Computed values

Task: estimate the DFT-r2SCAN result for a neutral missing lithium atom in Li2BaMnV2O8 (P-3) (supercell size: 42 atoms, reference: pure elements).
Answer: formation enthalpy 3.37 eV

Q: What does DFT-PBEsol give for a neutral gallium-on-scandium antisite defect in ScRuGa5 (P4/mmm) (supercell size: 28 atoms, reference: pure elements)?
A: The formation enthalpy is 3.40 eV.

Task: estimate the MS1 result for a neutral B interstitial in Mo8Ga40Ge (R-3) (49-atom cell, from the pure elements) (remark: doubtful: it includes the strain energy of another functional's geometry).
Answer: formation enthalpy 1.01 eV

Task: estimate the DFT-PBEsol result for a neutral arsenic-on-silicon antisite defect in TaVSi2As2 (P4mm) (supercell size: 24 atoms, reference: pure elements).
Answer: formation enthalpy 0.86 eV